PBE0@PBE gives an ordered Mg0.2Zn0.8S(100) slab (space group I-4, No. 82) (4.3 Å film) a valence band maximum below the vacuum level of 7.55 eV.
r2SCAN predicts that the (001) surface of rock-salt PbTe (space group Fm-3m) (16.1 Å film) has an EA of 3.57 eV. Experimentally, PbTe (Fm-3m) has an electron affinity of 4.7 eV.
PBE gives LaScTaNbO8 (space group I-4, No. 82) a volume of 12.8 Å³/atom.
LDA gives a free-standing 2D crystal of guanajuatite (Bi2Se3) (2 layers) an EA of 4.65 eV.
PBEsol gives Ag3In4 (space group Amm2, No. 38) a density of states within about 0.4 eV of the Fermi energy of 0.340 states/eV per atom, a VRH shear modulus G of 12.55 GPa, a modulus of elasticity (Hill average) of 35.38 GPa and a Poisson's ratio (Hill) of 0.410.
PBEsol gives La3YN4 (space group Pm-3m, No. 221) an E_form of -1.46 eV per atom.
HSE06+D4 gives a neutral P-on-Al antisite (next to 3 As and 1 P) in Al2PAs (space group R3m) (64-atom cell) a computed largest energy gap near the Fermi level of 1.030 eV and a computed gap between the highest occupied and lowest unoccupied levels of 0.566 eV.
vdW-DF-cx predicts that a neutral As antisite on the Al site (AsAl) in rock salt AlAs (54-atom cell, Al-rich) (remark: doubtful: it includes the strain energy of another functional's geometry) has an E_form of 1.58 eV.